| compound | symmetry | system | functional | remark | surface energy [J/m²] |
|---|---|---|---|---|---|
| Ti2PtAl3 (010) surface | No. 65 | - | r2SCAN | - | 1.84 |
| RhSi2O(PO4)3 | P321 | (01-12) surface | r2SCAN | - | 1.70 |
| ZrPtCu4 (311) surface | No. 216 | - | r2SCAN+rVV10 | - | 2.33 |
| ScMnPt6 | P4/mmm | (112) surface | r2SCAN | - | 1.83 |
| Cs6K3AlSb4 (10-13) surface | No. 194 | - | r2SCAN+rVV10 | perhaps lowered by a distortion | 0.34 |
| Sc4AgZn3 (12-38) surface | No. 166 | - | r2SCAN | - | 1.49 |
| ZrPd2P2 (10-13) surface | No. 164 | - | r2SCAN | - | 0.88 |
| Cu2CdGeSe3S (001) surface | No. 8 | - | r2SCAN+rVV10 | may be polar | 0.96 |
| Ag2CdGeTe3Se | P1 | (01-1) surface | r2SCAN+rVV10 | - | 0.40 |
| calcium magnesium tungstate (11-1) surface | No. 14 | - | r2SCAN | - | 1.33 |
| La3AgSiS7 (11-21) surface | No. 173 | - | r2SCAN+rVV10 | - | 0.87 |
| InPaO4 (213) surface | No. 141 | - | r2SCAN | perhaps lowered by a distortion | 1.07 |